DFT results

With r2SCAN, we obtain for ThCr2Si2-type BaRu$_{2}$As$_{2}$ a mass density of 7.56 g/cc, a ΔE vs. competing phases of -157 meV/atom, a cohesive energy E$_{c}$ of 4.89 eV per atom and a DOS at the Fermi level of 0.34 per eV per atom.
Calculations on Zr$_{2}$MoC$_{3}$ (C2/m) with r2SCAN yield an E$_{form}$ of -0.64 eV per atom.
With r2SCAN, we obtain for Zr$_{3}$As (Cmcm) a mass density of 6.90 g/cc, a ΔE vs. competing phases of 25 meV/atom, a cohesive energy E$_{c}$ of 5.79 eV per atom and a DOS at the Fermi level of 0.72 per eV per atom.
Calculations on the (111) surface of In2Ru2O7 (Fd-3m) with r2SCAN (remark: may be polar) yield a surface energy of 1.27 J/m².
Calculations on Sc$_{4}$Hf$_{3}$ZrFe$_{16}$ (Cmm2) with r2SCAN yield a mass density of 8.08 g/cc, a ΔE vs. competing phases of 1 meV/atom, a cohesive energy E$_{c}$ of 5.03 eV per atom and a DOS at the Fermi level of 0.35 per eV per atom.
With HSE06, we obtain for SrMgBe$_{4}$N$_{4}$ (P4/mcc) a calculated E$_{g}$^dir of 3.71 eV and a mass density of 2.74 g/cc.
With r2SCAN, we obtain for ordered In$_{0.5}$Al$_{0.5}$F$_{3}$ (R$\bar{3}$) an E$_{form}$ of -3.34 eV per atom.
Calculations on CeTi7N8 (Fm-3m) with r2SCAN yield a mass density of 5.93 g/cc, a cohesive energy E$_{c}$ of 6.47 eV per atom and a DOS at the Fermi level of 0.475 per eV per atom.
With r²SCAN+rVV10, we obtain for Pb21IrV6O28(PO4)7 (R3) an E$_{form}$ of -2.00 eV per atom.
With r2SCAN, we obtain for the (001) surface of NiPd2Te2 (P21/m) (no spin) a surface energy of 0.46 J/m².
Calculations on the (110) surface of KMnO4 (Pnma) (no spin) with r²SCAN+U yield a surface energy of 0.19 J/m².
With the study of adsorption in HSE06+D4 (starting from r²SCAN's structures), we obtain for a (121)-oriented surface of CaNdAlO$_{4}$ (Pnma) a ΔE$_{ads}$ of H (HSE06-D4) of -0.26 eV.
With a learned potential, on a structure that the potential relaxed and DFT didn't, we obtain for BaSc$_{4}$RuIr$_{3}$ (P4/nmm) a volume of the MLFF-optimized structure without DFT optimization of 20.05 Å³ per atom, a MLIP formation energy (MLIP-relaxed structure, no DFT relaxation) of -0.781 eV per atom and a machine-learned force field energy above the hull of competing phases (MLFF-optimised geometry, not optimised by DFT) of 100 meV/atom.
With r²SCAN+rVV10, we obtain for Ca$_{8}$(HTe)(OH)$_{15}$ (Cm) a mass density of 2.38 g/cc, a ΔE vs. competing phases of 40 meV/atom and a cohesive energy E$_{c}$ of 4.44 eV per atom.
With r2SCAN, we obtain for HoPaO$_{4}$ (R$\bar{3}$m) a mass density of 9.91 g/cc and a ΔE vs. competing phases of 11 meV/atom.
Calculations on Pt$_{4}$Sn$_{4}$Te$_{3}$S (R3) with r²SCAN+rVV10 yield a net magnetization of 0.00 μ_B/atom.